Formula, System, Functional, Remark, Result
substitutional nitrogen (N_O) with additional hydrogen near the a-Al2O3/a-InGaZnO4 heterointerface, 6.6 Å into the amorphous InGaZnO4 from interface 2, HISS, one site in one model; includes a wider rearrangement of the stack; an unsure charge correction; the passivant doesn't stay bonded at the defect; not checked against measurements, energy required to remove the H atom to a free neutral atom at fixed defect charge +5 1.92 eV; energy required to remove the H atom to a free neutral atom at fixed defect charge +4 3.15 eV; energy required to remove the H atom to a free neutral atom at fixed defect charge +3 3.46 eV
N dangling bond plus added H (two Si back-bonds) near the Si3N4/GaN polar-face interfaces, "3.3 Å into the amorphous Si3N4 from interface 1, the Ga face, (0001), of GaN against Si3N4", r2SCAN, one site in one model; a lower structure may be missing; a form with H as a separate proton is probably lower; not checked against measurements, "energy required to remove the H atom to a free neutral atom at fixed defect charge 0 4.70 eV; binding energy (BE) relative to gas-phase atomic H (EF − E_VBM = 0 in GaN, positive means bound) 4.70 eV"
a C dangling bond (backed by three Si) with added H near the interface of SiO2 on the polar faces of 4H-SiC (model 3), "0.9 Å into the 4H-SiC from interface 2, the C face, (000-1), of 4H-SiC against SiO2", r2SCAN, one site in one model; a lower structure may be missing; the same calculation in HSE06 missed its lab check, "energy required to remove the H atom to a free neutral atom at fixed defect charge 0 4.43 eV; E_bind relative to an isolated H atom (Fermi energy at the 4H-SiC VBM, positive for exothermic binding) 4.43 eV; Eb vs. free H atom (EF = Ev + Eg/2 in 4H-SiC, > 0 if bound) 4.43 eV; H binding energy Eb (free-atom reference, positive if bound, EF at the 4H-SiC CBM) 3.22 eV"
an O vacancy with added H near the interface of amorphous HfO2 on amorphous SiO2, 2.7 Å into the amorphous HfO2 from interface 1, r2SCAN, one site in one model; includes a wider rearrangement of the stack; a lower structure may be missing; the passivant doesn't stay bonded at the defect; not checked against measurements, energy required to remove the H atom to a free neutral atom at fixed defect charge +2 1.02 eV